DFT results

rev-vdW-DF2 run on (0001) surface of β-Si3N4 bearing 6.0 NH2 and 6.0 NH per square nanometer, band of the Hf-N stretch of NH2 bonded to Hf (one mode per cell) at the reacting site after the step N-Hf(NH2)(NMe2)2* + NH3 → N-Hf(NH2)2(NMe2)* + HNMe2 (earlier: Hf(NMe2)4 binds at N-H and loses NMe2 as HNMe2, then NH3 replaces the grafted group's NMe2 with NH2, releasing HNMe2), 1.5 nm² cell (remark: such values missed their lab check in r2SCAN+rVV10; the product may have lower forms; less sure, as it couples to atoms that were held) finished: harmonic frequency ω = 495 1/cm
PBEsol at r2SCAN's lattice run on zinc blende gallium arsenide (space group F-43m), Ga on the As site complexed with a N substitutional on As, charge -2, Cs symmetry, local vibrational mode: the 2nd highest of 3 finished: harmonic vibrational frequency (64-site supercell, single k-point) = 430 1/cm
PBEsol at r2SCAN's lattice run on hexagonal gallium nitride, O interstitial, charge -2, C3v symmetry, local vibrational mode: the highest of 3 found about its light atoms, degenerate finished: harmonic frequency ω = 834 1/cm
rev-vdW-DF2 run on H/Si(110) (H-capped everywhere but the reacting site), band of the umbrella of CH3 bonded to Ga (2 modes per cell) at the reacting site after the step Ga(CH3)3(g) → Ga(CH3)2* + CH3* (at two bonded surface atoms (bare Si and bare Si)), 1.3 nm² cell (remark: the product may have lower forms) finished: harmonic vibrational frequency (intensity-weighted average) = 1171 1/cm
rev-vdW-DF2 run on (101) surface of α-cristobalite SiO2 with 4.9 Q³ silanols/nm², band of the O-H stretch of OH bonded to Si (2 modes per cell) at the reacting site after the step O-SiMe3* + WF6 → O-WF5* + SiMe3F (earlier: SiMe3(NMe2) binds at O-H and loses NMe2 as HNMe2), 1.6 nm² cell (remark: such values missed their lab check in r2SCAN+rVV10; the product may have lower forms) finished: harmonic vibrational frequency (intensity-weighted average) = 3682 1/cm
rev-vdW-DF2 run on clean (001) surface of Si0.75Ge0.25, 2×1-reconstructed, band of the Si-H stretch of SiH bonded to three Si (one mode per cell) at the reacting site after the step PH3(g) → PH2* + H* (at the two atoms of one dimer (bare Si and bare Si)), 2.4 nm² cell (remark: the product may have lower forms) finished: harmonic frequency ω = 2084 1/cm
r2SCAN+rVV10 run on Mo(110) with a (2×1) half-layer of O in threefold hollows, band of the rock of CH3 bonded to Si (mixed with the antisymmetric Si-C stretch of CH3 bonded to Si; the 3rd highest in wavenumber of 3 such; 3 modes per cell) at the reacting site after the step SiMe3(NMe2) → SiMe3* + NMe2*, 1.1 nm² cell (remark: such values missed their lab check in r2SCAN+rVV10; the product may have lower forms) finished: harmonic vibrational frequency (intensity-weighted average) = 674 1/cm, harmonic band position after H → D exchange = 530 1/cm
PBEsol at r2SCAN's lattice run on HZO (HfZrO4) (space group Pc), Al substitutional on Hf complexed with a N substitutional on O, polar orthorhombic phase, Hf and Zr in alternate (001) planes, charge +3, at a 3-fold site of O, C1 symmetry, local vibrational mode: the 2nd highest of 2, an asymmetric O-N-O stretch (remark: its lab check passed, but had no case like this) finished: harmonic frequency ω = 961 1/cm
GGA-PBEsol run on hydroxylated α-Al2O3(0001), with 15.3 bridging OH per nm², band of the scissor of CH2 bonded to two C (one mode per cell) at the reacting site after the step O-H* + Ru(EtCp)2 → O-Ru(EtCp)* + EtCpH, 1.4 nm² cell (remark: such values missed their lab check in r2SCAN+rVV10; the product may have lower forms) finished: harmonic frequency ω = 1393 1/cm
HSE06 at r2SCAN's lattice run on wurtzite AlN (space group P63mc), B on Al's site next to Ca on Al's site, charge +1, C1 symmetry, local vibrational mode: the highest of 2, mainly a stretch of N-B finished: harmonic frequency ω = 1156 1/cm
rev-vdW-DF2 run on MgO(111) bearing 13.1 bridging OH per nm², band of the symmetric Hf-N stretch of N bonded to two C and Hf (one mode per cell) at the reacting site after the step O-H* + Hf(NMe2)4 → O-Hf(NMe2)3* + HNMe2, 0.9 nm² cell (remark: such values missed their lab check in r2SCAN+rVV10; the product may have lower forms; less sure, as it couples to atoms that were held) finished: harmonic frequency ω = 502 1/cm
rev-vdW-DF2 run on pristine Ir(111), band of the antisymmetric deformation of CH3 bonded to Pt (6 modes per cell) at the reacting site after the step Pt(MeCp)Me3 → C9H15Pt* + H* (Pt(MeCp)Me3 dissociates at a C-H bond of the ring's methyl), 1.0 nm² cell (remark: such values missed their lab check in r2SCAN+rVV10; the product may have lower forms) finished: harmonic vibrational frequency (intensity-weighted average) = 1403 1/cm